First-principles data

Q: What does hybrid DFT (HSE06) give for Al$_{0.83}$Sc$_{0.17}$N in the wurtzite structure with 2.08% of its cations and 2.08% of its nitrogen atoms removed to form compensating vacancies (cell and ions relaxed to zero stress, single Al$_{39}$Sc$_{8}$N$_{47}$ SQS cell) (remark: the same calculation in r2SCAN+rVV10 missed its lab check)?
A: The basal-plane high-frequency permittivity ε$_{∞}$,11, 3 ∥ c is 4.48 and the electronic contribution-only relative permittivity ε$_{∞}$,33, 3 ∥ c is 4.67.

Q: What does DFT (PBEsol) give for wurtzite-structure AlN with an overall cation-site Sc fraction of 41.7% and the dopants filling adjacent cation layers along c in turn (Al$_{28}$Sc$_{20}$N$_{48}$ supercell, cell shape and volume relaxed to zero stress) (remark: the same calculation in r2SCAN+rVV10 missed its lab check)?
A: The basal-plane high-frequency permittivity ε$_{∞}$,11, 3 ∥ c is 5.68 and the electronic contribution-only relative permittivity ε$_{∞}$,33, 3 ∥ c is 5.74.

Q: What does r2SCAN+rVV10 give for wurtzite ZnO with Be on 25% of the cation sites ((0001) film at -2% biaxial strain, one quasi-random Zn36Be12O48 cell) (remark: this method missed its lab check)?
A: The basal-plane high-frequency permittivity ε$_{∞}$,11, 3 ∥ c is 3.85 and the electronic contribution-only relative permittivity ε$_{∞}$,33, 3 ∥ c is 4.00.

Task: estimate the DFT (LDA) result for wurtzite AlN co-doped with Ca (16.7% of cation sites) and Si (16.7% of cation sites) ((0001)-oriented film at +2% biaxial strain, single Al$_{32}$Ca$_{8}$Si$_{8}$N$_{48}$ special quasirandom structure) (remark: the same calculation in r2SCAN+rVV10 missed its lab check).
Answer: basal-plane high-frequency permittivity ε$_{∞}$,11, 3 ∥ c 4.87 and electronic contribution-only relative permittivity ε$_{∞}$,33, 3 ∥ c 4.96

Q: What does DFT (r2SCAN) give for wurtzite AlN co-doped with Sr (25% of cation sites) and Hf (25% of cation sites) (cell and ions relaxed to zero stress, single Al$_{24}$Sr$_{12}$Hf$_{12}$N$_{48}$ SQS cell) (remark: the same calculation in r2SCAN+rVV10 missed its lab check)?
A: The basal-plane high-frequency permittivity ε$_{∞}$,11, 3 ∥ c is 5.38 and the electronic contribution-only relative permittivity ε$_{∞}$,33, 3 ∥ c is 5.48.

Q: What does r2SCAN+rVV10 give for wurtzite GaN co-doped with Ca (25% of cation sites) and Hf (25% of cation sites) (cell and ions relaxed to zero stress, single Ga$_{24}$Ca$_{12}$Hf$_{12}$N$_{48}$ SQS cell) (remark: this method missed its lab check)?
A: The basal-plane high-frequency permittivity ε$_{∞}$,11, 3 ∥ c is 5.76 and the electronic contribution-only relative permittivity ε$_{∞}$,33, 3 ∥ c is 5.91.

Task: estimate the DFT (PBEsol) result for wurtzite ZnO alloyed with Mg at 66.7% of the cation sites ((0001)-oriented film at -3% biaxial strain, single Mg$_{32}$Zn$_{16}$O$_{48}$ special quasirandom structure) (remark: the same calculation in r2SCAN+rVV10 missed its lab check).
Answer: basal-plane high-frequency permittivity ε$_{∞}$,11, 3 ∥ c 3.46 and electronic contribution-only relative permittivity ε$_{∞}$,33, 3 ∥ c 3.57

Q: What does DFT (r2SCAN) give for wurtzite AlN with In on 8.33% of the cation sites (stress-free, one quasi-random Al44In4N48 cell) (remark: the same calculation in r2SCAN+rVV10 missed its lab check)?
A: The basal-plane high-frequency permittivity ε$_{∞}$,11, 3 ∥ c is 4.37 and the electronic contribution-only relative permittivity ε$_{∞}$,33, 3 ∥ c is 4.56.

Q: What does DFT (PBEsol) give for wurtzite Al0.67Sc0.33N with Y on 16.7% of the cation sites ((0001) film at +3% biaxial strain, one quasi-random Al24Sc16Y8N48 cell) (remark: the same calculation in r2SCAN+rVV10 missed its lab check)?
A: The basal-plane high-frequency permittivity ε$_{∞}$,11, 3 ∥ c is 6.02 and the electronic contribution-only relative permittivity ε$_{∞}$,33, 3 ∥ c is 6.57.

Q: What does r2SCAN+rVV10 give for wurtzite AlN co-doped with Li (12.5% of cation sites) and Si (25% of cation sites) (cell and ions relaxed to zero stress, single Al$_{30}$Si$_{12}$Li$_{6}$N$_{48}$ SQS cell) (remark: this method missed its lab check)?
A: The basal-plane high-frequency permittivity ε$_{∞}$,11, 3 ∥ c is 4.25 and the electronic contribution-only relative permittivity ε$_{∞}$,33, 3 ∥ c is 4.44.

Task: estimate the DFT (PBEsol) result for wurtzite ZnO alloyed with Sr at 16.7% of the cation sites (cell and ions relaxed to zero stress, single Zn$_{40}$Sr$_{8}$O$_{48}$ SQS cell) (remark: the same calculation in r2SCAN+rVV10 missed its lab check).
Answer: basal-plane high-frequency permittivity ε$_{∞}$,11, 3 ∥ c 4.73 and electronic contribution-only relative permittivity ε$_{∞}$,33, 3 ∥ c 4.78

Q: What does DFT (LDA) give for wurtzite GaN with Sc on 25% of the cation sites, with the dopants filling whole columns along c (stress-free, Ga36Sc12N48 cell) (remark: the same calculation in r2SCAN+rVV10 missed its lab check)?
A: The basal-plane high-frequency permittivity ε$_{∞}$,11, 3 ∥ c is 6.06 and the electronic contribution-only relative permittivity ε$_{∞}$,33, 3 ∥ c is 6.16.

Task: estimate the DFT (PBEsol) result for wurtzite GaN co-doped with Zn (8.33% of cation sites) and Hf (8.33% of cation sites) ((0001)-oriented film at -2% biaxial strain, single Ga$_{40}$Zn$_{4}$Hf$_{4}$N$_{48}$ special quasirandom structure) (remark: the same calculation in r2SCAN+rVV10 missed its lab check).
Answer: basal-plane high-frequency permittivity ε$_{∞}$,11, 3 ∥ c 6.07 and electronic contribution-only relative permittivity ε$_{∞}$,33, 3 ∥ c 6.45

Q: What does DFT (LDA) give for wurtzite AlN co-doped with Zn (16.7% of cation sites) and Ti (16.7% of cation sites) ((0001)-oriented film at +3% biaxial strain, single Al$_{32}$Zn$_{8}$Ti$_{8}$N$_{48}$ special quasirandom structure) (remark: the same calculation in r2SCAN+rVV10 missed its lab check)?
A: The basal-plane high-frequency permittivity ε$_{∞}$,11, 3 ∥ c is 5.82 and the electronic contribution-only relative permittivity ε$_{∞}$,33, 3 ∥ c is 6.26.

Q: What does DFT (r2SCAN) give for wurtzite AlN with Li on 4.17% of the cation sites and V on 4.17% of the cation sites (stress-free, one quasi-random Al44Li2V2N48 cell) (remark: the same calculation in r2SCAN+rVV10 missed its lab check)?
A: The basal-plane high-frequency permittivity ε$_{∞}$,11, 3 ∥ c is 4.54 and the electronic contribution-only relative permittivity ε$_{∞}$,33, 3 ∥ c is 4.81.

Q: What does DFT (LDA) give for wurtzite Al0.67Sc0.33N with Mg on 4.17% of the cation sites and O on 4.17% of the anion sites (stress-free, one quasi-random Al30Sc16Mg2N46O2 cell) (remark: the same calculation in r2SCAN+rVV10 missed its lab check)?
A: The basal-plane high-frequency permittivity ε$_{∞}$,11, 3 ∥ c is 5.30 and the electronic contribution-only relative permittivity ε$_{∞}$,33, 3 ∥ c is 5.61.

Q: What does hybrid DFT (HSE06) give for wurtzite Al0.75Sc0.25N with La on 12.5% of the cation sites (stress-free, one quasi-random Al30Sc12La6N48 cell) (remark: the same calculation in r2SCAN+rVV10 missed its lab check)?
A: The basal-plane high-frequency permittivity ε$_{∞}$,11, 3 ∥ c is 5.14 and the electronic contribution-only relative permittivity ε$_{∞}$,33, 3 ∥ c is 5.29.

Task: estimate the r2SCAN+rVV10 result for wurtzite GaN co-doped with Mg (8.33% of cation sites) and Sn (8.33% of cation sites) (cell and ions relaxed to zero stress, single Ga$_{40}$Mg$_{4}$Sn$_{4}$N$_{48}$ SQS cell) (remark: this method missed its lab check).
Answer: basal-plane high-frequency permittivity ε$_{∞}$,11, 3 ∥ c 5.55 and electronic contribution-only relative permittivity ε$_{∞}$,33, 3 ∥ c 5.75

Q: What does DFT (r2SCAN) give for wurtzite AlN co-doped with Ca (16.7% of cation sites) and Zr (16.7% of cation sites) ((0001)-oriented film at -1% biaxial strain, single Al$_{32}$Ca$_{8}$Zr$_{8}$N$_{48}$ special quasirandom structure) (remark: the same calculation in r2SCAN+rVV10 missed its lab check)?
A: The basal-plane high-frequency permittivity ε$_{∞}$,11, 3 ∥ c is 5.08 and the electronic contribution-only relative permittivity ε$_{∞}$,33, 3 ∥ c is 5.23.

Task: estimate the hybrid DFT (HSE06) result for wurtzite GaN alloyed with Gd at 25% of the cation sites (cell and ions relaxed to zero stress, single Ga$_{36}$Gd$_{12}$N$_{48}$ SQS cell) (remark: the same calculation in r2SCAN+rVV10 missed its lab check).
Answer: basal-plane high-frequency permittivity ε$_{∞}$,11, 3 ∥ c 5.65 and electronic contribution-only relative permittivity ε$_{∞}$,33, 3 ∥ c 5.70

Task: estimate the DFT (LDA) result for wurtzite AlN co-doped with Mg (16.7% of cation sites) and Ta (8.33% of cation sites) ((0001)-oriented film at -1% biaxial strain, single Al$_{36}$Mg$_{8}$Ta$_{4}$N$_{48}$ special quasirandom structure) (remark: the same calculation in r2SCAN+rVV10 missed its lab check).
Answer: basal-plane high-frequency permittivity ε$_{∞}$,11, 3 ∥ c 4.89 and electronic contribution-only relative permittivity ε$_{∞}$,33, 3 ∥ c 5.20

Q: What does DFT (LDA) give for wurtzite AlN in which Mg replaces 18.8% of the cations and 6.25% of the N sites are left vacant for charge compensation (cell and ions relaxed to zero stress, single Al$_{39}$Mg$_{9}$N$_{45}$ SQS cell) (remark: the same calculation in r2SCAN+rVV10 missed its lab check)?
A: The basal-plane high-frequency permittivity ε$_{∞}$,11, 3 ∥ c is 4.82 and the electronic contribution-only relative permittivity ε$_{∞}$,33, 3 ∥ c is 5.21.

Task: estimate the r2SCAN+rVV10 result for wurtzite AlN co-doped with Ga (16.7% of cation sites) and Gd (16.7% of cation sites) (cell and ions relaxed to zero stress, single Al$_{32}$Ga$_{8}$Gd$_{8}$N$_{48}$ SQS cell) (remark: this method missed its lab check).
Answer: basal-plane high-frequency permittivity ε$_{∞}$,11, 3 ∥ c 5.07 and electronic contribution-only relative permittivity ε$_{∞}$,33, 3 ∥ c 5.15

Q: What does r2SCAN+rVV10 give for wurtzite GaN alloyed with Lu at 33.3% of the cation sites ((0001)-oriented film at -2% biaxial strain, single Ga$_{32}$Lu$_{16}$N$_{48}$ special quasirandom structure) (remark: this method missed its lab check)?
A: The basal-plane high-frequency permittivity ε$_{∞}$,11, 3 ∥ c is 5.77 and the electronic contribution-only relative permittivity ε$_{∞}$,33, 3 ∥ c is 5.93.

Q: What does DFT (LDA) give for wurtzite AlN co-doped with In (12.5% of cation sites) and La (12.5% of cation sites) (cell and ions relaxed to zero stress, single Al$_{36}$In$_{6}$La$_{6}$N$_{48}$ SQS cell) (remark: the same calculation in r2SCAN+rVV10 missed its lab check)?
A: The basal-plane high-frequency permittivity ε$_{∞}$,11, 3 ∥ c is 5.64 and the electronic contribution-only relative permittivity ε$_{∞}$,33, 3 ∥ c is 5.81.

Task: estimate the r2SCAN+rVV10 result for wurtzite AlN alloyed with Sc at 25% of the cation sites ((0001)-oriented film at -3% biaxial strain, single Al$_{36}$Sc$_{12}$N$_{48}$ special quasirandom structure) (remark: this method missed its lab check).
Answer: basal-plane high-frequency permittivity ε$_{∞}$,11, 3 ∥ c 4.77 and electronic contribution-only relative permittivity ε$_{∞}$,33, 3 ∥ c 4.97

Q: What does r2SCAN+rVV10 give for wurtzite ZnO with Sr on 8.33% of the cation sites (stress-free, one quasi-random Zn44Sr4O48 cell) (remark: this method missed its lab check)?
A: The basal-plane high-frequency permittivity ε$_{∞}$,11, 3 ∥ c is 4.26 and the electronic contribution-only relative permittivity ε$_{∞}$,33, 3 ∥ c is 4.31.

Task: estimate the DFT (r2SCAN) result for wurtzite Al$_{0.75}$Sc$_{0.25}$N alloyed with Ga at 8.33% of the cation sites ((0001)-oriented film at +2% biaxial strain, single Al$_{32}$Sc$_{12}$Ga$_{4}$N$_{48}$ special quasirandom structure) (remark: the same calculation in r2SCAN+rVV10 missed its lab check).
Answer: basal-plane high-frequency permittivity ε$_{∞}$,11, 3 ∥ c 4.91 and electronic contribution-only relative permittivity ε$_{∞}$,33, 3 ∥ c 5.14

Task: estimate the r2SCAN+rVV10 result for wurtzite GaN co-doped with Li (8.33% of cation sites) and Nb (8.33% of cation sites) (cell and ions relaxed to zero stress, single Ga$_{40}$Li$_{4}$Nb$_{4}$N$_{48}$ SQS cell) (remark: this method missed its lab check).
Answer: basal-plane high-frequency permittivity ε$_{∞}$,11, 3 ∥ c 5.95 and electronic contribution-only relative permittivity ε$_{∞}$,33, 3 ∥ c 6.31

Task: estimate the DFT (r2SCAN) result for wurtzite AlN with Y on 25% of the cation sites, with the dopants filling adjacent basal planes in turn (stress-free, Al36Y12N48 cell) (remark: the same calculation in r2SCAN+rVV10 missed its lab check; the cell is held, and may deform if free).
Answer: basal-plane high-frequency permittivity ε$_{∞}$,11, 3 ∥ c 5.37 and electronic contribution-only relative permittivity ε$_{∞}$,33, 3 ∥ c 4.93

Q: What does DFT (LDA) give for hafnium-doped wurtzite AlN (12.5% of the cation sites) with 4.17% compensating cation vacancies (cell and ions relaxed to zero stress, single Al$_{40}$Hf$_{6}$N$_{48}$ SQS cell) (remark: the same calculation in r2SCAN+rVV10 missed its lab check)?
A: The basal-plane high-frequency permittivity ε$_{∞}$,11, 3 ∥ c is 4.92 and the electronic contribution-only relative permittivity ε$_{∞}$,33, 3 ∥ c is 5.18.

Q: What does r2SCAN+rVV10 give for wurtzite AlN with O on 12.5% of the anion sites and compensating vacancies on 4.17% of the cation sites (stress-free, Al46N42O6 cell) (remark: this method missed its lab check)?
A: The basal-plane high-frequency permittivity ε$_{∞}$,11, 3 ∥ c is 3.97 and the electronic contribution-only relative permittivity ε$_{∞}$,33, 3 ∥ c is 4.15.